Calculated properties

When a Zn atom (bonded to 4 O at 1.95 to 2.04 Å) in InGaZnO4 in the amorphous phase (no defects, quench #6) is calculated with LAK on r2SCAN geometries (remark: such values missed their lab check; a learned potential made the glass; the sign means little, as η is near 1), the ⁶⁷Zn quadrupolar coupling constant C_Q is -20.0 MHz.